First-principles data

In6SnP4As2Sb [C2], far configuration by r2SCAN meta-GGA => lattice parameter a 6.123 angstrom, b-axis lattice constant 42.29 angstrom, c 6.122 angstrom, minimum Sn–Sn separation 7.378 angstrom
TiAgAl2 [I-4m2], N(i)×, supercell of 36 atoms by SOGGA => density of electronic states g(E) within roughly 0.4 eV on either side of the Fermi level 0.746 states/eV per atom
LaIrZn [P-6m2] by r2SCAN+D3(BJ)-ATM+SOC => mean atomic volume 21.7 Å3/atom
Mn3Rh2Pt(10-10) [P-3m1], d_slab = 7.4 Å by r2SCAN meta-GGA => net magnetization 2.41 Bohr magnetons per atom
Zr5TaZn4(110) [P4/mmm], d_slab = 9.4 Å by HISS (remark: doubtful: it includes the strain energy of another functional's geometry) => E_surf 1.99 J/m2
NaRhF6 [Fm-3m], O(F), 4.17% O doping by r2SCAN meta-GGA (remark: doubtful) => spin polarization ratio near the Fermi energy -76.08 %, cell spin magnetic moment 3.076 μB, highest spin magnetic moment among all atomic sites 1.148 μB
La3YSi4 [Amm2] by r2SCAN meta-GGA => crystallographic density Dx 5.149 g/cm3, mean nearest-neighbor separation 2.798 angstrom, lattice parameter a 6.552 angstrom, b-axis lattice constant 4.495 angstrom, c 13.53 angstrom, avg. distance from La to its 6 NNs 3.167 angstrom
Ca3GaO [Pm-3m], Pb(Ga), 1 in every 7 substituted by HSE06 hybrid DFT => density of electronic states g(E) within roughly 0.4 eV on either side of the Fermi level 0.405 states/eV per atom
ThZn4 [I4/mmm], (100) surface, 6.3 Å film by HSE06 hybrid DFT (remark: doubtful: it includes the strain energy of another functional's geometry) => E_surf 1.44 J/m2
Hf4InN3 [P63/mmc], neutral H interstitial, 48-atom cell, from the pure elements by HSE06 hybrid DFT (remark: doubtful: it includes the strain energy of another functional's geometry) => formation enthalpy 0.25 eV
CaSnSe2 [P4/mmm] by r2SCAN meta-GGA => C44 18.44 GPa, Poisson's ratio (Hill) 0.259, isotropic aggregate VP 4.369 km/s, aggregate shear-wave velocity VS 2.493 km/s, Debye temperature (elastic) 275.4 K
C49 TiSi2 [Cmcm], Cd(Si) (12-fold site), 1 in every 20 substituted by r2SCAN-L => density of electronic states g(E) within roughly 0.4 eV on either side of the Fermi level 0.302 states/eV per atom
Ba2LaRuO6 [R-3], neutral Ba vacancy, 30-atom cell, from the pure elements by r2SCAN meta-GGA (remark: not the ground state) => formation enthalpy 7.94 eV
Ca4BiTe2Br [Cccm] by sX-LDA => strong optical absorption onset E_onset at 10 μm⁻¹ 2.251 eV, reflectance at 589 nm 26.57 %, refractive index at 589 nm 3.094, extinction coefficient κ (λ = 589 nm) 0.305, refractive index at 193 nm 1.536, extinction coefficient κ (λ = 193 nm) 1.834
CaMg2MnSe4 [Fmmm], As(Se) (next to 1 Ca, 4 Mg and 1 Mn), 1 in every 16 substituted by r2SCAN+rVV10 => substitution energy E_sub 2.25 eV
YGa3Al2(10-10) [P-3m1], d_slab = 3.9 Å by HSE12 => work function φ 4.32 eV
NiGaO3 [R-3] by r2SCAN meta-GGA => net magnetization 0.20 Bohr magnetons per atom
Sc2Cu2Zn3 [C2/m], Ga substituting for Zn (12-fold site), 1 in 12 by PET-OMat-S (machine-learned potential) => substitution energy E_sub -0.29 eV
Sc6C2Bi3 [I4/mmm] by HSE12s => theoretical energy band gap 0.00 eV
Mo3Pd2N(001) [P4132], d_slab = 6.8 Å by HSE03 (remark: doubtful: it includes the strain energy of another functional's geometry) => E_surf 2.67 J/m2
Ca6Zn5Ga(010) [Cmmm], d_slab = 7.6 Å by SG4 => theoretical energy band gap 0.00 eV
Sr2In7Ge [P-4m2] by r2SCAN meta-GGA => lattice parameter a 4.960 angstrom, c 11.66 angstrom
Ca6Si2NF [Fm-3m] by HSE06 hybrid DFT => crystallographic density Dx 2.507 g/cm3, mean nearest-neighbor separation 2.543 angstrom, lattice parameter a 9.559 angstrom, avg. distance from Si to its 12 NNs 3.380 angstrom
MnZrS3(001) [P21/m], d_slab = 14.4 Å by HSE06 hybrid DFT => net magnetization 1.00 Bohr magnetons per atom
MgCd2S3(10-10) [P-3m1], d_slab = 13.1 Å by HSE06 hybrid DFT => theoretical lowest direct band-gap energy E_dir 2.039 eV
Ti2Ni2Sn [P42/mnm] by MACE-MPA-0 (machine-learned potential) => mean atomic volume 14.9 Å3/atom
FeSi-type PdAl, Co(Al), 1 in every 16 substituted by r2SCAN meta-GGA => lattice parameter a 4.862 angstrom, avg. dopant–NN distance (7 neighbors) 2.640 angstrom, ΔV/V (per-atom volumes) -0.173 %
La2IrRhP2O2 [P-4m2] by HSE06 hybrid DFT => density of electronic states g(E) within roughly 0.4 eV on either side of the Fermi level 0.353 states/eV per atom
Ti4Cu4Al23Ga [Fmmm] by DFT (PBEsol) => density of electronic states g(E) within roughly 0.4 eV on either side of the Fermi level 0.368 states/eV per atom
Al2Se3 [P3m1], nanosheet, 2 ML by sX-LDA (remark: doubtful) => VBM depth below vacuum 7.18 eV
Sb4Te3 [R-3m], Mn(Sb) (6-fold site), 1 in every 28 substituted by r2SCAN meta-GGA (remark: doubtful: the moment doesn't fit the electron count, so bands are partly filled on this k-mesh) => cell spin magnetic moment 4.5 μB, highest spin magnetic moment among all atomic sites 4.508 μB
CuAsTe3(110) [Cmc21], d_slab = 12.4 Å by HISS => theoretical lowest direct band-gap energy E_dir 0.958 eV